Calculations on Mn on Ga's site next to P on N's site in wurtzite GaN [P63mc] (charge +1, spin 3/2, about Cs symmetry, nucleus: Ga with 3 N at 1.92 to 1.93 Å and 1 P at 2.25 Å, 3.72 Å from the atom with the most spin, mean of 2 alike) with DD-PBE0 on HSE06 geometries yield a quadrupole coupling eQVzz/h of ⁶⁹Ga of 12.0 MHz and a net spin on the atom (in its Voronoi cell) of 0.008 electrons.
Calculations on Li on Ga's site next to N on O's site in beta-Ga2O3 [C2/m] (charge +1, spin 1, on the Ga site with 4 O at a mean 1.84 Å and the O site with 3 Ga at a mean 1.91 Å, about C1 symmetry, nucleus: Ga with 4 O at 1.80 to 1.99 Å, 2.74 Å from the atom with the most spin) with PBEsol on HSE06 geometries yield a quadrupole coupling eQVzz/h of ⁶⁹Ga of 57.7 MHz and a net spin on the atom (in its Voronoi cell) of 0.033 electrons.